W₂MoReSe₈ (Pm) | r2SCAN+rVV10 | density of states within about 0.4 eV of the Fermi level 0.271 states/eV per atom
W₃ReSe₂Te₆ (Pm) | r2SCAN+D3(BJ) | density of states within about 0.4 eV of the Fermi level 0.297 states/eV per atom
AsAl₃B₂N₆ (P3m1) | DFT (LDA) (remark: doubtful) | density of states within about 0.4 eV of the Fermi level 0.240 states/eV per atom
ZnBi (Pbca), (001)-plane biaxial strain: +4.5%, cell clamped out of plane | DFT (PBEsol) | density of states within about 0.4 eV of the Fermi level 0.196 states/eV per atom | mean in-plane stress, positive in tension 3.879 GPa